First-principles data

Compound & Symmetry & Theory & Bulk modulus [GPa] \\
\hline
IrCu2Ga7 & P4/mnc & r2SCAN & 116 \\